Computed values

eta-Cu2In (P63/mmc), on the lattice of Ni2In / AM05 / density of states within about 0.2 eV of the Fermi energy 0.168 states/eV per atom
hexagonal PtSi (platinum silicide) (P6₃/mmc) / revTPSS / density of states within about 0.2 eV of the Fermi energy 0.345 states/eV per atom / mean Fermi velocity ⟨vF⟩ 8.959 10⁵ m/s